First-principles data

According to DFT-PBE, CuSiNS in Pca21 has an average volume per atom of 15.5 Å^3/atom.